DFT results

Compound & System & Functional & Remark & O 1s binding energy shift in the initial-state approximation, relative to the O mean in the pristine film [eV] & O 1s binding energy shift in the initial-state approximation, relative to the same atom without the defect [eV] \\
\hline
low-density non-crystalline InGaZnO$_{4}$ (mass density 5.53 g/cm³) & O atom (bonded to 1 Ga and 2 Zn; 3.46 Å from the defect) at an O vacancy (charge 0; the missing O was bonded to 1 In, 1 Ga and 2 Zn; nearest metals Ga at 1.6 Å, Zn at 1.8 Å, In at 2.2 Å, Zn at 2.6 Å and Ga at 3.5 Å) & DFT-r2SCAN & not checked against measurements; a learned potential made the glass; with the core hole its sign may differ & -0.26 & -0.14 \\